| Compound | Space group | Theory | Remark | Final-state energy for H2 dissociation onto adjacent sites (r2SCAN) [eV] |
|---|---|---|---|---|
| Sc6CN2 (20-1) | C2/m | r2SCAN | on (20−1), next to Sc | -2.24 |